According to r2SCAN+rVV10, the band of the rock of CH3 bonded to N (mixed with the antisymmetric deformation of CH3 bonded to N; the highest in wavenumber of 3 such; 4 modes per cell) at the reacting site after the step Hf(NMe2)4 → Hf(NMe2)3* + NMe2* on bare GaN(10-10) (1.0 nm² cell) (remark: not checked against measurements; the product may have lower forms) has an infrared intensity (per cell, field normal to the surface) of 25 km/mol.

According to PBEsol, the band of the bend of OH bonded to Ga and In (the 2nd highest in wavenumber of 3 such; one mode per cell) at the reacting site before the step O-H* + O-SiH2(NEt2)* → (O)2SiH2* + HNEt2 (earlier: SiH2(NEt2)2 binds at O-H and loses NEt2 as HNEt2) on OH-terminated amorphous InGaZnO4 (6.9 OH nm⁻²) (1.2 nm² per periodic cell) (remark: not checked against measurements; one small patch, and a learned potential made the glass) has an infrared intensity (per cell, field normal to the surface) of 6.4 km/mol.